Simulation summary

Hf3S3Se2Te, nanosheet by r2SCAN meta-GGA => unit cell dimension a 6.490 Å, separation of the outermost nuclei along the surface normal 3.239 Å
calcium molybdate (CaMoO4) (space group C2/c), point defect Re_Mo, substitution level 1/4 by HSE06 hybrid DFT => unit cell dimension a 5.242 Å, cell length c 11.48 Å, average of the 4 shortest interatomic distances from the doping site 1.777 Å, volume change per atom 0.221 %
Pd6AuZn (space group P4/mmm) by r2SCAN meta-GGA => unit cell dimension a 3.955 Å, cell length c 7.704 Å
Hf3AlP (space group Cmcm) by r2SCAN meta-GGA => unit cell dimension a 3.562 Å, unit-cell parameter b 11.65 Å, cell length c 9.501 Å, crystallographic density Dx 9.994 g/cc, average nearest-neighbour interatomic distance 2.556 Å, average nearest-neighbor distance around Al (CN = 8) 2.934 Å
K3PtH5 (space group P4/mbm), Au substituting for Pt, 1 in 4 by r2SCAN meta-GGA => unit cell dimension a 7.488 Å, cell length c 5.670 Å, average of the 4 shortest interatomic distances from the doping site 1.625 Å, volume change per atom 2.912 %
AgCu4Al3 (space group P3m1), Au substituting for Cu (next to 6 Al and 6 Cu), 6.25% Au by r2SCAN meta-GGA => unit cell dimension a 2.756 Å, cell length c 16.98 Å, average of the 12 shortest interatomic distances from the doping site 2.712 Å, volume change per atom 1.479 %
SnSiGe2 (space group P3m1), point defect Bi_Sn (site 1 of 4), substitution level 1/12 by r2SCAN meta-GGA => unit cell dimension a 4.118 Å, cell length c 27.37 Å, average of the 4 shortest interatomic distances from the doping site 2.723 Å, volume change per atom 0.856 %
Ca4O3F2 (space group C2/m), point defect N_O (6-fold site), substitution level 1/9 by HSE06 hybrid DFT => unit cell dimension a 11.53 Å, unit-cell parameter b 3.367 Å, cell length c 8.657 Å, average of the 6 shortest interatomic distances from the doping site 2.487 Å, volume change per atom 1.080 %
Ti2NiB2 (space group P4/mbm) by r2SCAN meta-GGA => unit cell dimension a 5.504 Å, cell length c 3.415 Å
Ta5W2VC8 (space group Cm) by r2SCAN meta-GGA => unit cell dimension a 10.32 Å, unit-cell parameter b 3.110 Å, cell length c 10.86 Å
LaCu6In6 (space group C2/m), point defect Pb_In (site 2 of 3), substitution level 1/12 by r2SCAN meta-GGA => unit cell dimension a 10.76 Å, unit-cell parameter b 9.314 Å, cell length c 5.495 Å, average of the 14 shortest interatomic distances from the doping site 3.118 Å, volume change per atom 1.291 %
GeSi6C (space group Amm2) by r2SCAN meta-GGA => unit cell dimension a 3.668 Å, unit-cell parameter b 7.400 Å, cell length c 10.44 Å
W2CoPt (space group I4/mmm) by r2SCAN meta-GGA => unit cell dimension a 3.763 Å, cell length c 7.977 Å, crystallographic density Dx 18.28 g/cc, average nearest-neighbour interatomic distance 2.661 Å, smallest interatomic separation 2.661 Å
Sc4CuC2Sb (space group P-6m2) by r2SCAN meta-GGA => unit cell dimension a 3.401 Å, cell length c 13.49 Å
WMo2CrN4 (space group P3m1), point defect C_N (site 5 of 8), 4.17% C doping by r2SCAN meta-GGA => unit cell dimension a 2.815 Å, cell length c 22.31 Å, average of the 6 shortest interatomic distances from the doping site 2.031 Å, volume change per atom 0.083 %
YTiNbIr2 (space group I-4m2), point defect Pt_Ir, substitution level 1/10 by r2SCAN meta-GGA => unit cell dimension a 4.351 Å, cell length c 10.51 Å, average of the 5 shortest interatomic distances from the doping site 2.591 Å, volume change per atom 0.300 %